Computed values

compound	case	functional	remark	result
amorphous In-Ga-Zn oxide (In:Ga:Zn = 2:1:1)	In atom (bonded to 6 O; 2.61 Å from the defect) at interstitial H (charge +1; as a hydroxyl; nearest metals In at 2.6 Å, Ga at 2.6 Å, In at 2.6 Å, Ga at 2.6 Å and In at 2.9 Å)	DFT-r2SCAN	such values missed their lab check, which had only other elements; a learned potential made the glass; includes a lasting rearrangement of the glass	¹¹⁵In quadrupolar coupling constant C_Q -108 MHz; η (EFG) 0.76
amorphous InGaZnO4 of low density (5.24 g/cm³)	In atom (bonded to 5 O and 1 H; to 6 O without the defect; 2.19 Å from the defect) at an O vacancy holding one H (charge +1; as H on metal; the missing O was bonded to 2 In and 2 Zn; nearest metals In at 2.0 Å, Zn at 2.2 Å, In at 2.2 Å, Zn at 2.3 Å and Ga at 3.4 Å)	HSE06 on r2SCAN geometries	such values missed their lab check, which had only other elements; a learned potential made the glass; the sign means little, as η is near 1	¹¹⁵In quadrupolar coupling constant C_Q 262 MHz
a-In–Ga–Zn–O with cation ratio In:Ga:Zn = 1:1:2	In atom (bonded to 6 O; 3.70 Å from the defect) at interstitial H (charge -1; as H on metal; nearest metals Zn at 1.7 Å, Zn at 1.8 Å, Ga at 2.2 Å, Zn at 2.9 Å and Zn at 3.1 Å)	LAK on r2SCAN geometries	such values missed their lab check, which had only other elements; a learned potential made the glass; usually not the lowest form at this charge; includes a lasting rearrangement of the glass	¹¹⁵In quadrupolar coupling constant C_Q 351 MHz
a-In–Ga–Zn–O with cation ratio In:Ga:Zn = 1:2:1	In atom (bonded to 6 O; 3.75 Å from the defect) at interstitial H (charge -1; as a hydroxyl; nearest metals Zn at 2.3 Å, Zn at 2.4 Å, Ga at 2.5 Å, In at 2.7 Å and In at 3.0 Å)	DFT-r2SCAN	such values missed their lab check, which had only other elements; a learned potential made the glass; metals trap two of the electrons, and in HSE06 such forms are almost never as stable as charge +1; the sign means little, as η is near 1	¹¹⁵In quadrupolar coupling constant C_Q 251 MHz; η (EFG) 0.90
a-In–Ga–Zn–O with cation ratio In:Ga:Zn = 4:2:3	In atom (bonded to 5 O and 1 H; to 6 O without the defect; 2.01 Å from the defect) at interstitial H (charge -1; as H on metal; nearest metals In at 2.0 Å, In at 2.0 Å, In at 2.3 Å, Zn at 3.0 Å and Zn at 3.0 Å)	HSE06 on r2SCAN geometries	such values missed their lab check, which had only other elements; a learned potential made the glass; usually not the lowest form at this charge; includes a lasting rearrangement of the glass; the sign means little, as η is near 1	¹¹⁵In quadrupolar coupling constant C_Q 233 MHz
amorphous In-Zn oxide (In:Zn = 1:2)	In atom (bonded to 5 O at 2.05 to 2.21 Å), defect-free, quenched sample 1	LAK on r2SCAN geometries	such values missed their lab check, which had only other elements; a learned potential made the glass	¹¹⁵In quadrupolar coupling constant C_Q -193 MHz
amorphous oxide of In and Zn in the atomic ratio 2:1	In atom (bonded to 6 O; 2.59 Å from the defect) at interstitial H (charge -1; as a hydroxyl; nearest metals Zn at 2.5 Å, Zn at 2.6 Å, In at 2.6 Å, In at 2.6 Å and In at 2.8 Å)	HSE06 on r2SCAN geometries	such values missed their lab check, which had only other elements; a learned potential made the glass; it may ionize in a larger cell; metals trap two of the electrons, and in HSE06 such forms are almost never as stable as charge +1; includes a lasting rearrangement of the glass	¹¹⁵In quadrupolar coupling constant C_Q -334 MHz
a-In–Ga–Zn–O with cation ratio In:Ga:Zn = 3:1:1	In atom (bonded to 6 O at 2.14 to 2.50 Å), melt-quench model no. 1, without defects	r2SCAN with semicore states	such values missed their lab check, which had only other elements; a learned potential made the glass; the sign means little, as η is near 1	¹¹⁵In quadrupolar coupling constant C_Q 232 MHz
amorphous oxide of In and Zn in the atomic ratio 1:3	In atom (bonded to 5 O; 2.50 Å from the defect) at an O vacancy holding two H (charge +2; as one H on metal and a hydroxyl; the missing O was bonded to 1 In and 3 Zn; nearest metals Zn at 1.9 Å, Zn at 1.9 Å, In at 2.4 Å, Zn at 2.5 Å and Zn at 3.0 Å)	DFT-r2SCAN	such values missed their lab check, which had only other elements; a learned potential made the glass	¹¹⁵In quadrupolar coupling constant C_Q 258 MHz; η (EFG) 0.19
a-In–Ga–Zn–O with cation ratio In:Ga:Zn = 10:1:1	In atom (bonded to 6 O at 2.05 to 2.49 Å), melt-quench model no. 4, without defects	r2SCAN with semicore states	such values missed their lab check, which had only other elements; a learned potential made the glass	¹¹⁵In quadrupolar coupling constant C_Q -215 MHz
amorphous In-Ga oxide (In:Ga = 1:2)	In atom (with a share of the trapped electrons; neighbours O at 2.14, 2.18, 2.19, 2.22 and 2.38 Å; nearest metal Ga at 2.68 Å; 1.9 Å from the defect) at an O vacancy (charge 0; the missing O was bonded to 2 In and 2 Ga; nearest metals Ga at 1.5 Å, In at 1.9 Å, In at 2.3 Å, Ga at 2.5 Å and Ga at 3.4 Å)	DFT-r2SCAN	such values missed their lab check, which had only other elements; a learned potential made the glass	¹¹⁵In quadrupolar coupling constant C_Q -262 MHz; η (EFG) 0.50
glassy In2O3	In atom (bonded to 6 O at 2.08 to 2.33 Å), melt-quench model no. 3, without defects	r2SCAN with semicore states	such values missed their lab check, which had only other elements; a learned potential made the glass; the sign means little, as η is near 1	¹¹⁵In quadrupolar coupling constant C_Q -253 MHz
amorphous In-Ga-Zn oxide (In:Ga:Zn = 1:1:4)	In atom (bonded to 5 O at 1.99 to 2.41 Å), defect-free, quenched sample 3	r2SCAN with semicore states	such values missed their lab check, which had only other elements; a learned potential made the glass; the sign means little, as η is near 1	¹¹⁵In quadrupolar coupling constant C_Q 347 MHz
amorphous In-Ga-Zn oxide (In:Ga:Zn = 4:1:1)	In atom (bonded to 5 O; to 6 O without the defect; 2.82 Å from the defect) at interstitial H (charge -1; as a hydroxyl; nearest metals In at 2.6 Å, In at 2.6 Å, Zn at 2.7 Å, In at 2.8 Å and In at 2.8 Å)	LAK on r2SCAN geometries	such values missed their lab check, which had only other elements; a learned potential made the glass; metals trap two of the electrons, and in HSE06 such forms are almost never as stable as charge +1	¹¹⁵In quadrupolar coupling constant C_Q -303 MHz
amorphous oxide of In and Ga in the atomic ratio 1:1	In atom (bonded to 6 O; 3.60 Å from the defect) at an O vacancy (charge 0; the missing O was bonded to 1 In and 2 Ga; nearest metals Ga at 1.6 Å, In at 1.6 Å, Ga at 2.7 Å, Ga at 3.0 Å and In at 3.2 Å)	DFT-r2SCAN	such values missed their lab check, which had only other elements; a learned potential made the glass	¹¹⁵In quadrupolar coupling constant C_Q -261 MHz; η (EFG) 0.41
amorphous In-Ga-Zn oxide (In:Ga:Zn = 2:1:2)	In atom (bonded to 6 O; 3.91 Å from the defect) at an O vacancy holding one H (charge +1; as H on metal; the missing O was bonded to 3 In and 1 Ga; nearest metals Ga at 1.8 Å, In at 2.4 Å, In at 2.5 Å, In at 2.5 Å and Ga at 3.6 Å)	LAK on r2SCAN geometries	such values missed their lab check, which had only other elements; a learned potential made the glass	¹¹⁵In quadrupolar coupling constant C_Q -129 MHz
amorphous In-Ga oxide (In:Ga = 3:1)	In atom (bonded to 6 O; 3.85 Å from the defect) at interstitial H (charge -1; as a hydroxyl; nearest metals In at 2.6 Å, In at 2.6 Å, In at 3.2 Å, Ga at 3.2 Å and In at 3.3 Å)	LAK on r2SCAN geometries	such values missed their lab check, which had only other elements; a learned potential made the glass; it may ionize in a larger cell; metals trap two of the electrons, and in HSE06 such forms are almost never as stable as charge +1	¹¹⁵In quadrupolar coupling constant C_Q -115 MHz
amorphous oxide of In and Zn in the atomic ratio 5:1	In atom (bonded to 6 O; 2.67 Å from the defect) at interstitial H (charge +1; as a hydroxyl; nearest metals In at 2.6 Å, In at 2.7 Å, In at 2.9 Å, In at 3.0 Å and In at 3.2 Å)	LAK on r2SCAN geometries	such values missed their lab check, which had only other elements; a learned potential made the glass; the sign means little, as η is near 1	¹¹⁵In quadrupolar coupling constant C_Q -219 MHz
a-In–Ga–Zn–O with cation ratio In:Ga:Zn = 5:1:3	In atom (bonded to 6 O; to 5 O without the defect; 2.72 Å from the defect) at interstitial H (charge -1; as a hydroxyl; nearest metals Zn at 2.4 Å, Zn at 2.4 Å, In at 2.7 Å, In at 2.7 Å and Ga at 2.7 Å)	DFT-r2SCAN	such values missed their lab check, which had only other elements; a learned potential made the glass; it may ionize in a larger cell; metals trap two of the electrons, and in HSE06 such forms are almost never as stable as charge +1; the sign means little, as η is near 1	¹¹⁵In quadrupolar coupling constant C_Q 195 MHz; η (EFG) 0.97
amorphous In-Ga-Zn oxide (In:Ga:Zn = 3:1:2)	In atom (bonded to 6 O; 3.94 Å from the defect) at interstitial H (charge -1; as a hydroxyl; nearest metals Ga at 2.5 Å, In at 2.8 Å, Zn at 2.8 Å, Zn at 3.2 Å and Ga at 3.3 Å)	HSE06 on r2SCAN geometries	such values missed their lab check, which had only other elements; a learned potential made the glass; it may ionize in a larger cell; metals trap two of the electrons, and in HSE06 such forms are almost never as stable as charge +1	¹¹⁵In quadrupolar coupling constant C_Q 260 MHz
a-In–Ga–Zn–O with cation ratio In:Ga:Zn = 1:3:2	In atom (bonded to 4 O at 2.01 to 2.12 Å), melt-quench model no. 1, without defects	HSE06 on r2SCAN geometries	such values missed their lab check, which had only other elements; a learned potential made the glass	¹¹⁵In quadrupolar coupling constant C_Q -297 MHz
amorphous oxide of In and Zn in the atomic ratio 1:5	In atom (bonded to 6 O at 2.12 to 2.27 Å), melt-quench model no. 2, without defects	r2SCAN with semicore states	such values missed their lab check, which had only other elements; a learned potential made the glass	¹¹⁵In quadrupolar coupling constant C_Q 90 MHz
amorphous oxide of In and Ga in the atomic ratio 1:5	In atom (bonded to 6 O; 2.57 Å from the defect) at interstitial H (charge +1; as a hydroxyl; nearest metals In at 2.4 Å, Ga at 2.5 Å, In at 2.6 Å, Ga at 3.0 Å and Ga at 3.4 Å)	DFT-r2SCAN	such values missed their lab check, which had only other elements; a learned potential made the glass	¹¹⁵In quadrupolar coupling constant C_Q 160 MHz; η (EFG) 0.29